Calculated properties

We ran DFT-r2SCAN on erniggliite (As2S6SnTl2) (biaxial ε∥ = +2.4%, (0001) plane) (remark: doubtful) and found that its hole eff. mass (directional harmonic avg.) is 0.763 mₑ. When Ba4CaO15Zr5 (Cmmm) is calculated with DFT-r2SCAN, the hole eff. mass (directional harmonic avg.) is 1.469 mₑ.